Computed values

formula; space group; system; functional; result
Mg2Hf2HgB7; P-3m1; -; DFT-r2SCAN; net magnetic moment 0.0 μB per atom
uzonite (As4S5); -; (111) surface; r2SCAN+rVV10; surface energy 0.2 J/m²
Ba3Bi4O12Pb; #148; -; DFT-r2SCAN; "density 8.31 g/cm³; cohesive energy 4.38 eV/atom"
AsLi4Sb3Sr4; #6; -; DFT-r2SCAN; bulk modulus 37 GPa
S4SiZn2; #20; -; DFT-HSE06; calculated band gap 3.8 eV
Al4Eu; #139; -; DFT-r2SCAN; bulk modulus 61 GPa
Fe6Ga2B; P-62m; -; DFT-r2SCAN; net magnetic moment 1.7 μB per atom
BiGe3Th4(01-18) surface; #166; -; RPBE; adsorption energy of N by RPBE -0.95 eV
PtAlSi; Cmce; (310) surface; DFT-r2SCAN; work function 4.7 eV
Al4CaHf4Mg3O24Y4; #82; -; DFT-HSE06; calculated least direct gap 6.50 eV
Cr3OsTa2; #194; -; DFT-r2SCAN; formation energy -0.1 eV per atom
Co8Mn; #139; -; DFT-r2SCAN; "largest atomic moment 3.47 μB; magnetisation 2.09 T; size of the spin polarisation at Fermi level 52 %; lead of parallel spins over the best other order 89 meV per magnetic atom"